Computed values

crystal; case; functional; remark; change in adsorption energy from the clean surface (positive if weaker) [eV]
CH2OH adsorbed on Ir(111) precovered with 1.9 (Cp) per nm²; 1.61 nm² cell; r2SCAN+rVV10//rev-vdW-DF2; "the same calculation in rev-vdW-DF2 missed its lab check on clean surfaces; the layer has a lower arrangement that the search missed; the clean surface's cell may differ in width"; 0.19